First-principles data

## Al2GaAs3 (11-20) (P3m1), 8.0 Å film
PBEsol+D3(BJ) results
electron affinity: 4.19 eV

## ordered In0.5Ga0.5S0.5Se0.5 (100) (Pmn2_1), 9.7 Å film
r2SCAN results
electron affinity: 3.99 eV